Calculated properties

| compound | space group | method | compression modulus [GPa] |
|---|---|---|---|
| Ta4Nb4W | I4/mmm | DFT (r2SCAN) | 201 |
| LiAlTe2 | I-42d | DFT (r2SCAN) | 30 |
| CsLaHgTe3 | Cmcm | r2SCAN+rVV10 | 20 |
| GeTeO5 | P2_1 | DFT (r2SCAN) | 87 |
| LaTiNbO6 | P3 | DFT (r2SCAN) | 140 |
| Cd2Co3O8 | C2/m | DFT (r2SCAN) | 168 |
| Sc4ZrN5 | I4/m | DFT (r2SCAN) | 225 |
| Sc2N | R-3m | DFT (r2SCAN) | 106 |
| (C2H7ON4)(C2N3) | C2/c | r2SCAN+rVV10 | 22 |
| PdAg2 | C2/m | r2SCAN+rVV10 | 138 |
| K4CoMo3O12 | P-1 | r2SCAN+U | 28 |
| Zr2CuSb3 | P-4m2 | r2SCAN+rVV10 | 101 |